Calculated properties

Compound	Space group	System	Functional	Remark	Effective mass of electrons [mₑ]	lab value
CaH12O6I2	P321	-	LAK	-	0.37	-
HfGeO4	I41/a	(001) biaxial strain, ε = -3%	rev-vdW-DF2	-	0.72	-
SnTiPb2O6	Pmm2	uniaxial strain ∥ [100]: +0.5%	DFT-PBE	-	0.61	-
TiZrPb2O6	P4mm	uniaxial strain ∥ [100]: +0.75%	DFT-PBEsol	doubtful	0.84	-
AlGaPAs	R3m	-	MS2	doubtful	0.15	-
Hf3SnO8	P3m1	(0001) biaxial strain, ε = +1%	DFT (LDA)	-	1.11	-
In2Al2P3Sb	Amm2	Ima2 order	PW91	-	0.12	-
SnGeSi2O8	C2	-	r²SCAN+rVV10	-	0.54	-
MgBeSe4	P21/c	-	DFT-PBE	doubtful	0.61	-
InGaO3	R32	+2.4% biaxial strain in the (0001) plane, other dimensions held	RPBE	-	0.11	-
tetragonal perovskite TiPbO3	-	(110) biaxial strain, ε = -2%	mBJ	doubtful	1.00	-
Al3P2As	I-4m2	-	DFT-PBEsol	doubtful	0.32	-
Bi2Cd2S4IBr	Cm	-	DFT-PBEsol	-	0.30	-
MnSe2O6	P21/c	uniaxial strain ∥ [001]: +1.5%	LAK	doubtful	1.17	-
α-quartz SiO2	-	(0001) biaxial strain, ε = -1.5%	DFT-PBE	-	0.49	SiO2 (amorphous): electron mass = 0.5 m_e (film, tunnelling effective mass, thermally grown thin oxide, Fowler-Nordheim tunnelling)
AlBN2	P-4m2	(110) plane strained biaxially by +2%, remaining dimensions unchanged	DFT-PBE	-	0.43	-
MoW3S5Se3	Pm	-	DFT (LDA)	doubtful	0.81	-
Pb3SnO4	I4mm	(001) plane strained biaxially by +2.4%, remaining dimensions unchanged	rev-vdW-DF2	-	0.35	-
PbHgSSe	R3m	-	PW91	doubtful	0.29	-
HfZr2SiO8	I-4	-	DFT-PBEsol	doubtful	2.60	-
SnZn2GeO6	R3	-	DFT-PBE	-	0.18	-
Ta3VO10	Pm	+3.6% biaxial strain in the (001) plane	GLLB-SC	doubtful	4.08	-
SnTi3O8	C2/m	-	DFT (LDA)	-	0.72	-
YScAl2O6	P-3m1	-	mBJ	doubtful	2.28	-